First-principles data

Q: What does r²SCAN give for KBaBiO4 [I4mm]?
A: The distance to the next valence band is 0.07 eV.

Task: estimate the r²SCAN result for LiGeBO4 [I-4].
Answer: distance to the next valence band 0.03 eV

Q: What does r²SCAN give for Mg3Mo2O8(SeO3) [P-1]?
A: The distance to the next valence band is 0.01 eV.

Q: What does r²SCAN give for SrWON2 [Pca21]?
A: The distance to the next valence band is 0.00 eV.

Q: What does r2SCAN+rVV10 give for CsNaLiP (cesium sodium lithium phosphide) [R3m]?
A: The distance to the next valence band is 0.00 eV.

Task: estimate the r2SCAN+rVV10 result for BaTm2Se4 [Pnma].
Answer: distance to the next valence band 0.03 eV

Task: estimate the r2SCAN+rVV10 result for TlSmGeBr6 [P312].
Answer: distance to the next valence band 1.03 eV

Task: estimate the r²SCAN result for CaYGa3O7 (calcium yttrium gallium oxide) [Cmm2].
Answer: distance to the next valence band 0.00 eV

Q: What does r²SCAN give for Rb4P2Se6·4H2O [Pnnm]?
A: The distance to the next valence band is 0.00 eV.

Task: estimate the r2SCAN+rVV10 result for SnP2H8Br6 [Fm-3m].
Answer: distance to the next valence band 0.00 eV

Task: estimate the r²SCAN result for BiAlTeO6 [P312].
Answer: distance to the next valence band 1.23 eV

Task: estimate the r²SCAN result for K2Zn(NH2)4 [P21/c].
Answer: distance to the next valence band 0.00 eV

Q: What does r²SCAN give for AlTaO4 (aluminum tantalum oxide) [P21/c]?
A: The distance to the next valence band is 0.36 eV.

Q: What does r²SCAN give for ZnP4 (zinc phosphide) [P21/c]?
A: The distance to the next valence band is 0.42 eV.

Q: What does r²SCAN give for LuInF6 (lutetium indium fluoride) [Fm-3m]?
A: The distance to the next valence band is 0.00 eV.

Q: What does r2SCAN+rVV10 give for SrAg2SnSe4 (strontium silver tin selenide) [I222]?
A: The distance to the next valence band is 1.84 eV.

Task: estimate the r2SCAN+rVV10 result for RaAl2S4 (radium aluminum sulfide) [Cccm].
Answer: distance to the next valence band 0.00 eV

Task: estimate the r2SCAN+rVV10 result for C13H16FN5O2S2 [P-1].
Answer: distance to the next valence band 0.00 eV

Q: What does r2SCAN+rVV10 give for C10H10Cl4OTi2 [P21/c]?
A: The distance to the next valence band is 0.00 eV.

Task: estimate the r2SCAN+rVV10 result for Rb4OI2 [I4/mmm].
Answer: distance to the next valence band 0.00 eV

Q: What does r2SCAN+rVV10 give for TbBr3 [P63/mmc]?
A: The distance to the next valence band is 0.36 eV.

Task: estimate the r2SCAN+rVV10 result for TiSn(PO4)2 [P21/m].
Answer: distance to the next valence band 0.00 eV

Q: What does r2SCAN+rVV10 give for KYZnCl6 (potassium yttrium zinc chloride) [P-31c]?
A: The distance to the next valence band is 0.00 eV.

Task: estimate the r2SCAN+rVV10 result for Fr2LiBiI6 [Fm-3m].
Answer: distance to the next valence band 0.00 eV